bcc Al by LDA -> absorption length at 30.4 nm (TDDFT) 378.3 nm, absorption length at 58.4 nm (TDDFT) 442.0 nm, TDDFT reflectance at 30.4 nm 0.14 %, TDDFT reflectance at 58.4 nm 3.4 %
cubic RbAuCl3 (space group Pm-3m, #221) by r²SCAN -> absorption length at 30.4 nm (TDDFT) 31.9 nm, absorption length at 58.4 nm (TDDFT) 9.0 nm, TDDFT reflectance at 30.4 nm 0.62 %, TDDFT reflectance at 58.4 nm 9.4 %, optical penetration depth at 30.4 nm divided by that at 58.4 nm 3.6
ZrRu2 (space group P63/mmc) by LDA -> absorption length at 30.4 nm (TDDFT) 13.1 nm, absorption length at 58.4 nm (TDDFT) 6.8 nm, TDDFT reflectance at 30.4 nm 1.67 %, TDDFT reflectance at 58.4 nm 20.6 %
monoclinic Ba2MgCl6 (space group C2/m, #12) by LDA -> absorption length at 30.4 nm (TDDFT) 124.1 nm, absorption length at 58.4 nm (TDDFT) 7.6 nm, TDDFT reflectance at 30.4 nm 0.52 %, TDDFT reflectance at 58.4 nm 15.7 %, optical penetration depth at 30.4 nm divided by that at 58.4 nm 16.4
tetragonal KAlS2 (space group I4/mcm, #140) by LDA -> absorption length at 30.4 nm (TDDFT) 104.2 nm, absorption length at 58.4 nm (TDDFT) 16.3 nm, TDDFT reflectance at 30.4 nm 0.44 %, TDDFT reflectance at 58.4 nm 4.6 %, optical penetration depth at 30.4 nm divided by that at 58.4 nm 6.4
B2 OsAl by LDA -> absorption length at 30.4 nm (TDDFT) 34.0 nm, absorption length at 58.4 nm (TDDFT) 7.5 nm, TDDFT reflectance at 30.4 nm 0.66 %, TDDFT reflectance at 58.4 nm 32.9 %
tetragonal RaHCl (space group P4/nmm, #129) by LDA -> absorption length at 30.4 nm (TDDFT) 151.2 nm, absorption length at 58.4 nm (TDDFT) 8.5 nm, TDDFT reflectance at 30.4 nm 0.28 %, TDDFT reflectance at 58.4 nm 14.9 %, optical penetration depth at 30.4 nm divided by that at 58.4 nm 17.8
Os2AlSi (space group P21) by LDA -> absorption length at 30.4 nm (TDDFT) 27.1 nm, absorption length at 58.4 nm (TDDFT) 7.7 nm, TDDFT reflectance at 30.4 nm 0.96 %, TDDFT reflectance at 58.4 nm 34.7 %
cubic TcRuSi2 (space group Fm-3m, #225) by LDA -> absorption length at 30.4 nm (TDDFT) 23.3 nm, absorption length at 58.4 nm (TDDFT) 7.4 nm, TDDFT reflectance at 30.4 nm 0.55 %, TDDFT reflectance at 58.4 nm 36.6 %
monoclinic GdAsP4 (space group P21/m, #11) by LDA -> absorption length at 30.4 nm (TDDFT) 50.4 nm, absorption length at 58.4 nm (TDDFT) 27.9 nm, TDDFT reflectance at 30.4 nm 0.42 %, TDDFT reflectance at 58.4 nm 5.2 %, optical penetration depth at 30.4 nm divided by that at 58.4 nm 1.8
rhombohedral MgSiO3 (space group R3c, #161) by r²SCAN -> absorption length at 30.4 nm (TDDFT) 21.6 nm, absorption length at 58.4 nm (TDDFT) 5.1 nm, TDDFT reflectance at 30.4 nm 1.3 %, TDDFT reflectance at 58.4 nm 25.3 %
rhombohedral Ru2Ir7C (space group R3m, #160) by r²SCAN -> absorption length at 30.4 nm (TDDFT) 14.2 nm, absorption length at 58.4 nm (TDDFT) 3.5 nm, TDDFT reflectance at 30.4 nm 2.4 %, TDDFT reflectance at 58.4 nm 32.5 %
orthorhombic Sr2Si5N8 (space group Pmn21, #31) by r²SCAN -> absorption length at 30.4 nm (TDDFT) 24.4 nm, absorption length at 58.4 nm (TDDFT) 8.0 nm, TDDFT reflectance at 30.4 nm 1.3 %, TDDFT reflectance at 58.4 nm 11.5 %
trigonal Li5S2Cl (space group P3m1, #156) by LDA -> absorption length at 30.4 nm (TDDFT) 658.2 nm, absorption length at 58.4 nm (TDDFT) 23.6 nm, TDDFT reflectance at 30.4 nm 0.10 %, TDDFT reflectance at 58.4 nm 4.2 %, optical penetration depth at 30.4 nm divided by that at 58.4 nm 27.8